DFT results

* Cl adatom on CsCl-type RuSi(110) with a mixed Ru/Si termination and a preadsorbed F coverage of 12.3 nm⁻², slab cell with a surface area of 0.97 nm²: rev-vdW-DF2 (remark: the surface itself rearranges; the layer rearranges into a lower form than its reference; the layer has a lower arrangement that the search missed; may include a further rebuilding of the surface) shortest Cl-Si distance (adsorbate Cl, surface Si) 2.33 Å, shortest Cl-Ru distance (adsorbate Cl, surface Ru) 2.54 Å
* orthorhombic YF3 (Pnma), phosphorus in an interstitial position: r2SCAN meta-GGA (remark: the spin is unsure; a lower state may be missing) N_unpaired (q = +5) 0.0, N_unpaired (q = +3) 0.0, N_unpaired (q = +1) 0.0, N_unpaired (q = 0) 1, N_unpaired (q = -1) 0.0, N_unpaired (q = -3) 0.0